First-principles data

[PBEsol] orthorhombic ordered K0.5Na0.5TaO3 (space group Amm2), +1.5% biaxial strain in the (001) plane (remark: without LO-TO splitting): top zone-centre optical mode = 813 cm-1
[PBEsol] tetragonal InPtAu6 (space group I4/mmm): E_f = -0.1 eV/atom
[r2SCAN] tetragonal ordered Sn0.75Si0.25O2 (space group I-42m), on the lattice of Zr3SiO8 (remark: doubtful): directionally averaged hole effective mass (harmonic mean) = 2.471 m₀
[r2SCAN] monoclinic ordered Cs2Mg0.5Cd0.5Pb (space group C2/m): θD^el = 91.76 K